First-principles data

According to DFT (PBEsol), CuNi (Pm-3m, cubic) (cell parameters taken from PdCu) (remark: without LO-TO splitting) has a highest phonon wavenumber at q = 0 (without LO–TO splitting) of 188 cm^-1.
According to DFT (r2SCAN), TiCu4Te4 (I-42m, tetragonal) has an E_f of -0.35 eV atom⁻¹.